Computed values

According to r²SCAN, scandium silver telluride (ScAgTe2) in P3m1, No. 156 has an incompressibility of 51 GPa.
According to PBEsol, Hf3Mo2C3N2 in I4/mmm has an incompressibility of 287 GPa.
At the PBEsol level, ordered YIn0.5Al0.5N2 in C2/m, No. 12 shows an incompressibility of 182 GPa.
At the r²SCAN level, tin telluride (SnTe2) in Fd-3m, No. 227 shows an incompressibility of 24 GPa.
At the PET-OMat-S (machine-learned potential) level, intermetallic Ru2Co3Ni in Pm, No. 6 shows an incompressibility of 191 GPa.
At the PBEsol level, intermetallic AuAl in P21/m, No. 11 shows an incompressibility of 122 GPa.
According to HSE06, ordered MgCd0.25Hg0.75LaIn in P-43m, No. 215 has an incompressibility of 50 GPa.
According to EAM (force field), intermetallic Ni3Cu5 in P4mm, No. 99 has an incompressibility of 150 GPa.
At the PET-OMat-S (machine-learned potential) level, intermetallic MnPdPt2Ni2 in P2/m, No. 10 shows an incompressibility of 82 GPa.
According to SevenNet-l3i5 (machine-learned potential), intermetallic CeNiHg in P-62m, No. 189 has an incompressibility of 72 GPa.
At the HSE06 level, Li2HgSnS2Se2 in Fmm2, No. 42 shows an incompressibility of 37 GPa.
According to PBEsol, NdSb2O4Cl in P4/mmm, No. 123 has an incompressibility of 85 GPa.